{"formula": "(131)-oriented orthorhombic In2Pt2PdZr3Mg surface", "sg": "Amm2", "case": "top layer Pd0.5In (out of PdIn), then Zr", "xc": "r2SCAN meta-GGA", "work function Φ [eV]": 4.21}
{"formula": "(001)-oriented monoclinic Ti4FeS8 surface", "sg": "C2/m", "case": "top layer 2 S, then FeTi2", "xc": "r2SCAN meta-GGA", "work function Φ [eV]": 5.07}
{"formula": "EuNi2P4", "sg": "Fddd", "case": "(010) surface, ending in 2 P over EuNi2", "xc": "r2SCAN meta-GGA", "work function Φ [eV]": 3.92}
{"formula": "Ti2C", "sg": "Fd-3m", "case": "(100) surface, ending in Ti2C over Ti2C", "xc": "r2SCAN meta-GGA", "work function Φ [eV]": 3.80}
{"formula": "Nb2P5", "sg": "Pnma", "case": "(101) surface, ending in P over half a plane of P and P", "xc": "r2SCAN meta-GGA", "work function Φ [eV]": 5.23}
{"formula": "V3O5F", "sg": "Pmn21", "case": "(001) surface, ending in F over V", "xc": "r2SCAN meta-GGA", "work function Φ [eV]": 5.06}
{"formula": "(101)-oriented tetragonal FeLa2BaS5 surface", "sg": "I4/mcm", "case": "top layer a half layer of S, then La", "xc": "r2SCAN meta-GGA", "work function Φ [eV]": 4.12}
{"formula": "(103)-oriented tetragonal Ni2ZrP2 surface", "sg": "I4/mmm", "case": "top layer Ni, then P", "xc": "r2SCAN meta-GGA", "work function Φ [eV]": 4.39}
{"formula": "(112)-oriented tetragonal Pt3MnLa2Si4 surface", "sg": "P-4m2", "case": "top layer Pt, then Si", "xc": "r2SCAN meta-GGA", "work function Φ [eV]": 3.88}
{"formula": "Mg2Cu", "sg": "Fddd", "case": "(011) surface, ending in Mg over Cu", "xc": "r2SCAN meta-GGA", "work function Φ [eV]": 3.74}
{"formula": "(100)-oriented CsCl-type BiTh surface", "case": "top layer a half layer of Bi, then Th", "xc": "r2SCAN+rVV10", "work function Φ [eV]": 4.71}
{"formula": "Nb6O", "sg": "C2/m", "case": "(110) surface, ending in Nb over O", "xc": "r2SCAN meta-GGA", "work function Φ [eV]": 3.60}
{"formula": "(111)-oriented rock-salt hafnium nitride surface", "sg": "Fm-3m", "case": "top layer a half layer of Hf, then N", "measured": "HfN (Fm-3m): work function 3.7 eV", "xc": "r2SCAN meta-GGA", "work function Φ [eV]": 4.23}
{"formula": "(100)-oriented orthorhombic GaCr2V surface", "sg": "Ama2", "case": "top layer VCrGa, then Cr", "xc": "r2SCAN meta-GGA", "work function Φ [eV]": 4.65}
{"formula": "(001)-oriented tetragonal PdNiFe2N surface", "sg": "P4/mmm", "case": "top layer NiPd, then Fe2N", "xc": "r2SCAN meta-GGA", "work function Φ [eV]": 4.50}
{"formula": "Y3NiAl3Ge2", "sg": "P-62m", "case": "(11-20) surface, ending in 2 Al over NiGe2", "xc": "r2SCAN meta-GGA", "work function Φ [eV]": 4.22}